First-principles data

| compound | case | method | remark | activation barrier from the adsorbed state [eV] | energy of the transition state with respect to the separated reactants [eV] |
|---|---|---|---|---|---|
| methylated a-SiO2 (SiOCH model) with 2.8 Si-CH3 and 1.4 OH per nm² | reaction O-H* + Si3H8 → O-SiH2(SiH3)* + SiH4, 1.45 nm² of surface per supercell | HSE06-D3(BJ)//r2SCAN+rVV10 | r2SCAN+rVV10 missed its lab check on barriers; one patch of a glass that a learned potential made; the slab may have a lower form | 1.84 | 1.17 |